DFT results

r²SCAN+rVV10 predicts that the reaction O-H* + MoCl5 → O-MoCl4* + HCl on amorphous Si₂N₂O (1.7 NH₂/nm², 3.4 OH/nm², 3.4 NH/nm²) (1.18 nm² cell) (remark: this method missed its lab check on barriers; includes a surface proton's move; its edge-sharing tetrahedra may be unusually reactive; one patch of a glass that a learned potential made; the products lie above the transition state; the saddle may be that of another motion; the slab has a lower form) has a barrier height measured from the adsorbed state of 0.60 eV.
LC-ωPBE-D3(BJ)/SMD//B3LYP-D4 gives the aqueous cleavage of the Si-Si bond of Si(OH)-Si across the dimer of a nine-atom cage cut from Si(100) and capped with H (a cluster model of silicon) by F⁻ (3 further explicit waters, etchant at 1 mol/L, associative path) (remark: this method missed its lab check) a reactant-complex free energy at 25 °C, referenced to the free reactants of 21.6 kJ/mol, an activation free energy from the separated reactants to the first transition state (Si–F bond formation) at 25 °C of 79.1 kJ/mol, a relative Gibbs energy of intermediate 1 (adduct, 25 °C, separated reactants = 0) of 40.1 kJ/mol, a Gibbs free energy of TS2 (Si–Si bond cleavage) relative to the separated reactants at 25 °C of 58.9 kJ/mol, a G(INT2) − G(separated reactants) at 25 °C (bond broken, new group on the center) of 49.5 kJ/mol and a Gibbs free energy change at 25 °C from the isolated reactants to the third transition state (transfer of hydrogen) of 56.1 kJ/mol.
HSE06 on r²SCAN+rVV10 geometries gives Sb-substituted polar orthorhombic ZrO₂ with Sb on 12.5% of cation sites and 3.12% of the O sites vacant to compensate it (stress-free, one quasi-random Zr28Sb4O62 cell) (remark: not checked against measurements) a calculated bandgap (counting any defect levels) of 3.31 eV.
RPBE gives a substitutional W dopant in fcc Co (remark: this method missed its lab check) a relaxation volume ΔV_rel of 4.0 Å^3, a strain derivative of the formation energy under tensile biaxial strain in the (111) plane of -69 meV/% and a formation energy change per unit tensile strain under [100] uniaxial stress of -13 meV/%.